First-principles data

r²SCAN predicts that NaLaS2 in C2/m, #12 has a modulus of rigidity (G) of 26 GPa and a modulus of elasticity of 66 GPa.
r²SCAN gives LiTiTa3N5 in Pmm2, #25 a bulk modulus K of 282 GPa.
r²SCAN predicts that Ni4AuGa3 in Cmmm, #65 has a modulus of rigidity (G) of 51 GPa and a modulus of elasticity of 140 GPa.
r²SCAN gives Ca3CuAu6Ge4 in Imm2, #44 a modulus of rigidity (G) of 26 GPa and a modulus of elasticity of 70 GPa.